DFT (PBE) gives TaWMo2Si8 (Cmm2) (remark: doubtful: it includes the strain energy of another functional's geometry) a formation energy of -0.41 eV per atom.
DFT-LDA gives Ga4Bi3Sb (I4mm) a formation energy of 0.07 eV per atom.
PBEsol+D3(BJ) predicts that the (001) surface plane of PbCl2-type BaBr2 (film thickness 19.7 Å) has an ionization energy of 6.12 eV.
DFT (PBE) gives the neutral C self-interstitial in C (Fd-3m) (54 atoms/cell) (remark: doubtful: the moment doesn't fit the electron count, so bands are partly filled on this k-mesh) a net spin moment of the cell of 0.967 μB and a largest spin moment on one atom of 0.215 μB.
r2SCAN+D3(BJ) gives Bi at the Pt position (site 2 of 2) in SnPtS2Se2 (P3m1) (16.7% Bi doping) (remark: doubtful) a net spin moment of the cell of 0.126 μB and a largest spin moment on one atom of 0.013 μB.
r2SCAN+D3(BJ) predicts that the (001) surface plane of ordered In0.75Ga0.25Bi (I-42m) (film thickness 14.7 Å) has a work function of 4.40 eV.
DFT-LDA predicts that Bi substituting for Nb in HfNbN2 (P-3m1) (1 in 8) has a substitution energy of 6.52 eV.
DFT (PBE) predicts that the (110) surface plane of fcc Ni (film thickness 3.7 Å) (remark: doubtful: it includes the strain energy of another functional's geometry) has a surface energy of 2.62 J/m². Experimentally, Ni (Fm-3m) has a mean surface energy of 2.28 J/m² (crystal-vapor).
optB88-vdW predicts that a 2D sheet of ordered GaTe0.5Se0.5 (R3m) (1 ML) has an electron effective mass of 0.15 electron masses.
MACE-MPA-0 (machine-learned potential) predicts that PtCrSb2 (P-3m1) has a lowest optical phonon at the zone centre (negative if imaginary) of 94.69 cm⁻¹.
r2SCAN meta-GGA gives InAl3As3Sb (Cm) a mean distance from Al to its 4 nearest neighbours of 2.532 Å.
DFT-LDA predicts that BaNbO3 (Pm-3m) has a formation energy of -3.33 eV per atom.